1. the reaction Pt(CH3)3* → Pt(CH3)2* + CH3* on Si-terminated PtSi(011) (axes b < a < c): RPBE//rev-vdW-DF2 (remark: no saddle was found on the path; the top lies below the separated reactants or products) energy of the proposed path's top above the adsorbed reactant -0.01 eV
2. H₂* → 2 H* on N(CH₃)₂-precovered Mo(110) (4.5 N(CH₃)₂/nm²), 1.12 nm² cell: rev-vdW-DF2 (remark: this method missed its lab check on clean surfaces' barriers; it may split as it lands; the layer rearranges into a higher form than its reference, and a lower one may exist; no saddle, as the path falls straight to the products) energy of the proposed path's top above the adsorbed reactant 0.04 eV
3. dissociation of SiI₂N(C(CH₃)(NCH(CH₃)₂))(CH(CH₃)₂)* into SiIN(C(CH₃)(NCH(CH₃)₂))(CH(CH₃)₂)* and I* on Co/Si-terminated CoSi(100): r2SCAN+rVV10//rev-vdW-DF2 (remark: the same calculation in rev-vdW-DF2 missed its lab check; close to its periodic image, so may depend on the cell's size; no saddle, as the path falls straight to the products; the slab's lower magnetic state isn't used) energy of the proposed path's top above the adsorbed reactant 0.01 eV
4. elementary step Rh(cyclo[C(CH₂)CHCHCHCH])(CHD)* → Rh(CHD)* + cyclo[C(CH₂)CHCHCHCH]* over Rh(211), chd: 1,3-cyclohexadiene: optB88-vdW//rev-vdW-DF2 (remark: the same calculation in rev-vdW-DF2 missed its lab check; a bond is so stretched that an adsorbate may be little more than its pieces; no saddle, as the path falls straight to the products) energy of the proposed path's top above the adsorbed reactant 0.08 eV
5. Al(C₂H₅)₂I* dissociation to Al(C₂H₅)₂* + I* on the (110) face of the γ phase of TiAl, Al-terminated: RPBE//rev-vdW-DF2 (remark: no saddle was found on the path; a reactant or product has no intact minimum; further bonds break past the saddle) energy of the proposed path's top above the adsorbed reactant 0.00 eV, energy of the proposed path's top relative to the gas-phase reactant -0.35 eV
6. decomposition step of surface-bound cyclic C(CH₂CH₃)(SiH₃)CHCHCHCH to cyclic C(CH₂CH₃)(SiH₂)CHCHCHCH plus adsorbed H on Ni/Si-terminated NiSi(111): RPBE//rev-vdW-DF2 (remark: no saddle, as the path falls straight to the products) energy of the proposed path's top above the adsorbed reactant 0.08 eV, energy of the proposed path's top relative to the gas-phase reactant -0.05 eV
7. the reaction Ru(acac)2(CO)* → Ru(acac)(CO)* + acac* on Ru(10-15), acac: acetylacetonate: optB88-vdW//rev-vdW-DF2 (remark: the same calculation in rev-vdW-DF2 missed its lab check; the barrier may be far too high, as the path may not begin at the reactant's lowest pose; no saddle, and the path may rise further) energy of the proposed path's top above the adsorbed reactant 0.37 eV
8. decomposition step of surface-bound cyclic C(CH₂CH₃)CH₂CH₂CH₂CH₂ to cyclic C(CH₂CH₃)CH₂CH₂CH₂CH plus adsorbed H on Al/Co-terminated CoAl(110): RPBE//rev-vdW-DF2 (remark: no saddle, as the path falls straight to the products) energy of the proposed path's top above the adsorbed reactant 0.15 eV
9. the reaction MoO2Cl2* → MoO2Cl* + Cl* on Si-terminated tetragonal MoSi2(112) precovered with 8.1 Cl per nm², 1.24 nm² cell: r2SCAN+rVV10//rev-vdW-DF2 (remark: the same calculation in rev-vdW-DF2 missed its lab check on clean surfaces' barriers; the surface itself rearranges; the layer rearranges into a higher form than its reference, and a lower one may exist; it may split as it lands; the layer has a lower arrangement that the search missed; may include a further rebuilding of the surface; no saddle was found on the path) energy of the proposed path's top above the adsorbed reactant 0.60 eV
10. reaction W(C6H6)2* → W(cyclo[CCHCHCHCHCH])(C6H6)* + H* on Si-terminated tetragonal WSi2(112): r2SCAN+rVV10//rev-vdW-DF2 (remark: the same calculation in rev-vdW-DF2 missed its lab check; the barrier may be too low, as DFT didn't follow the whole path; the barrier may be far too high, as the path may not begin at the reactant's lowest pose; no saddle, as the path falls straight to the products) energy of the proposed path's top above the adsorbed reactant 0.34 eV, energy of the proposed path's top relative to the gas-phase reactant -1.08 eV
11. surface dissociation step AlH₂Cl* + * → AlH₂* + Cl* on Al/Ni-terminated NiAl(110): r2SCAN+rVV10//rev-vdW-DF2 (remark: the same calculation in rev-vdW-DF2 missed its lab check; no saddle was found on the path) energy of the proposed path's top above the adsorbed reactant 0.50 eV, energy of the proposed path's top relative to the gas-phase reactant -1.88 eV
12. Al(CH₃CH(CH₂)CH₃)Cl* decomposition to Al(CH₃CH(CH₂)CH₃)* + Cl* on the aluminum-terminated (110) surface of Al₃Ta: RPBE//rev-vdW-DF2 (remark: no saddle was found on the path; the top lies below the separated reactants or products) energy of the proposed path's top above the adsorbed reactant 0.34 eV